Simulation summary

At the PBEsol level, the copper mercury tin sulfide Cu$_{2}$HgSnS$_{4}$ (space group Ama2, no. 40) shows a heat of formation of -0.27 eV per atom. According to HSE06, the rubidium sodium niobium oxide Rb$_{2}$NaNbO$_{4}$ (space group I$\bar{4}$2m, no. 121) has a heat of formation of -2.20 eV per atom. At the PBEsol level, K2TaNbO6 (space group Fm-3m) shows a heat of formation of -2.67 eV per atom. At the MACE-MPA-0 (machine-learned potential) level, Na$_{2}$Ge$_{2}$Se$_{5}$ (space group P2$_{1}$/c, no. 14) shows a heat of formation of -0.60 eV per atom. At the BLYP level, the strontium magnesium silver phosphide Sr$_{3}$Mg$_{2}$Ag$_{2}$P$_{4}$ (space group P$\bar{3}$m1, no. 164) (remark: doubtful: it includes the strain energy of another functional's geometry) shows a heat of formation of -0.98 eV per atom. According to r²SCAN, Sc$_{6}$Ag$_{2}$Ga$_{3}$Sn intermetallic (space group I4mm, no. 107) has a heat of formation of -0.52 eV per atom. At the PET-OMAD-S+D3(BJ) (machine-learned potential) level, niobium tetratelluride (space group P4/mcc, no. 124) shows a heat of formation of -0.31 eV per atom. According to rev-vdW-DF2, Mg4Ta2Ni3Pd3 (space group P4/mmm) has a heat of formation of -0.36 eV per atom. At the SevenNet-l3i5 (machine-learned potential) level, In2Al2NAs3 (space group P3m1) shows a heat of formation of -0.12 eV per atom. According to PET-MAD-S 1.6 (machine-learned potential), MgZrRuRh (space group P-42m) has a heat of formation of -0.63 eV per atom. At the PBEsol+D3 level, CuBS$_{2}$ (space group P2$_{1}$, no. 4) (remark: doubtful: it includes the strain energy of another functional's geometry) shows a heat of formation of -0.36 eV per atom. At the rVV10 level, the niobium tin telluride Nb$_{2}$SnTe$_{6}$ (space group C2/m, no. 12) shows a heat of formation of -0.28 eV per atom.